La5NiPb3 (P63/mcm), (10-10) surface, Pb termination above La by r2SCAN → work function 3.77 eV